Calculated properties

- LuScAl2O6 (lutetium scandium aluminum oxide) in I-42m, at the lattice parameters of LaScAl2O6: GGA-PBEsol average nearest-neighbor distance 1.967 Å, average distance from the Lu site to its 20 nearest neighbors 2.863 Å
- willemite-II silicon nitride, (001)-plane biaxial strain: -1.5%, cell clamped out of plane: GGA-PBEsol average nearest-neighbor distance 1.730 Å, distance from silicon to the closest atom in its first coordination shell 1.730 Å, d_max from Si to its first coordination shell 1.732 Å